PBE0-D3(BJ)//ωB97X-D3(BJ) gives the loss of Br⁻ from AlClBr on gas-phase electron attachment to leave neutral AlCl (remark: not checked against measurements) a thermochemical threshold E_th(0 K) of -0.79 eV.
HSE06 on r2SCAN geometries gives SnO2 (P42/mnm) with S on 2.08% of the O sites (1.1×10²¹ cm⁻³) (periodic array of neutral dopants, at the undoped r2SCAN lattice, site symmetry m, no spin-orbit coupling) (remark: not checked against measurements; another form is close in energy, and other methods may prefer it) a M_rms·V_cell for dopant scattering of electrons (q = 0.65 Å⁻¹, states 1.50 eV from E_c) of 22 eV Å³.
r2SCAN on r2SCAN+rVV10 geometries predicts that a C atom (bonded to H, 2 C and Ru, and to Ru of the surface; one of 2 alike) of intact adsorbed (benzene)(1,3-cyclohexadiene)ruthenium on Ru(0001) (clean surface) (surface coverage 0.99 nm⁻²) (remark: partly dissociated, with a bond stretched by over 18%; at best metastable, as a reacted form is lower) has a Bader charge on C in the ground state of -0.14 e, a final-state partial charge on C from Bader analysis, including the charge of the core hole of -1.21 e, a number of electrons gained by the adsorbate on core-hole formation from Bader analysis, which overestimates the charge transfer of 0.86 and a peak-to-peak variation of the initial-state carbon 1s shift among like atoms of 0.31 eV.
ωB97X-D3(BJ) gives gaseous HfCl3(acac) (name: (acetylacetonato)trichlorohafnium) a Hirshfeld partial charge on hafnium of 0.66 e, a lowest Hirshfeld partial charge on any Cl atom of -0.24 e, a maximum Hirshfeld partial charge among the Cl atoms of -0.21 e and a Hirshfeld charge on the acac ligand of 0.01 e.
r2SCAN+rVV10 with HSE06 band edges predicts that substitutional Mn on the In site in cubic indium arsenide (space group F4̄3m, cubic) (remark: spin-orbit coupling matters here, and is left out; less sure for a partly filled d or f shell; this method missed its lab check) has a (0/−) charge transition level above the VBM of 0.16 eV and a (0/−) charge transition level below the CBM of 0.27 eV. Measurements on InAs (F-43m) find a defect level above the valence band of 17 meV, or 0.017 eV (for Mn, acceptor, InMnAs alloy film, lowered by acceptor concentration of 1.5e18 cm-3) and a defect level above the valence band of 23 meV, or 0.023 eV (for Mn, acceptor, InMnAs alloy film, acceptor concentration up to 1.0e18 cm-3).
transition-state theory on HSE06-D3(BJ)//r2SCAN+rVV10 predicts that the reaction SnH4(g) → SnH3* + H* (dissociative adsorption; SnH3 goes to the Ge atom and H to the Si atom) at the two atoms of one dimer (bare Si and bare Ge) on clean Si(001)-2x1 (2.36 nm² supercell) (remark: r2SCAN+rVV10 missed its lab check on barriers; a barrierless path may exist) has a base-10 logarithm of the rate constant (s⁻¹) at 400 °C, with the adsorbed state as the initial state of 11.6, a base-10 logarithm of the rate constant (s⁻¹) at 600 °C, with the adsorbed state as the initial state of 11.7, a base-10 logarithm of the rate constant (s⁻¹) at 800 °C, with the adsorbed state as the initial state of 11.8 and a base-10 logarithm of the rate constant (s⁻¹) at 1000 °C, with the adsorbed state as the initial state of 11.8.
r2SCAN+rVV10 predicts that ZrCp2Me2 adsorbed on bare Cu(111) (undissociated, 1.14 molecules/nm²) has a distortion energy of the surface on adsorption of 0.03 eV, a molecular deformation energy on adsorption of 0.13 eV, an interaction term of the adsorption energy, with adsorbate and surface in their deformed geometries of -1.05 eV and a nonlocal dispersion contribution to the adsorption energy of -0.65 eV.
r²SCAN predicts that Mn substituting for Cu at the Σ5 (310)[001] symmetric tilt grain boundary in θ-CuAl2 (most stable site, one solute atom per 0.91 nm²) has a minimum Mn-Cu distance from the solute of 2.35 angstrom, a minimum Mn-Al distance from the solute of 2.42 angstrom, a net atomic charge of the Mn solute (Bader) of -1.79 e, a Hirshfeld magnetic moment on the Mn solute atom of 2.73 μB and a V_Vor(Mn solute) of 12.3 Å³.